When the etch step (*N)2(*NH)Si(CH3) + HF(g) → (*N)2(*NH)SiF + CH4(g) (HF replacing CH3) on β-phase Si₃N₄ (0001) surface functionalized with NH₂ at 6.0 groups/nm² and NH at 6.0 groups/nm² (supercell cross-section 1.50 nm²) is calculated with r2SCAN+rVV10, the theoretical band gap of the thin slab before the reaction step, including surface states is 3.74 eV and the theoretical band gap Eg of the thin slab after reaction (surface states included, any gas-phase product removed) is 3.91 eV. When Al substituting for Ge in hexagonal germanium(IV) oxide (charge +1, spin 1, about C2 symmetry, nucleus: Ge with 4 O at 1.73 to 1.76 Å, 4.02 Å from the atom with the most spin, mean of 2 alike) is calculated with HSE06 hybrid DFT, the nuclear quadrupole coupling constant CQ of ⁷³Ge is -16.6 MHz, the electric field gradient asymmetry parameter is 0.55 and the atomic spin population (Voronoi partitioning) is 0.000 electrons. When a Ga atom (bonded to 5 O; 3.57 Å from the defect) at an O vacancy with one H 3.0 Å away (charge -1; as H on metal; the missing O was bonded to 3 Ga; the metals nearest to the vacant site are Ga at 1.5 Å, Ga at 1.8 Å, Ga at 2.3 Å, Ga at 3.2 Å and Ga at 3.5 Å) in glassy Ga₂O₃ is calculated with r2SCAN meta-GGA (remark: such values missed their lab check; a learned potential made the glass; metals trap two of the electrons), the ⁷¹Ga quadrupolar coupling constant C_Q is -10.5 MHz and the quadrupolar asymmetry parameter ηQ is 0.81. We ran rev-vdW-DF2//r2SCAN+rVV10 on the reaction OH* + H2S → SH* + H2O (surface group's replacement) on bixbyite In₂O₃(111) ALD starting surface with 3.4 bridging hydroxyls (OH) per nm² (periodic surface cell, 1.78 nm²) (remark: not checked against measurements) and found that its adsorption energy before reaction, E(adsorbed) − E(separated) is -0.52 eV.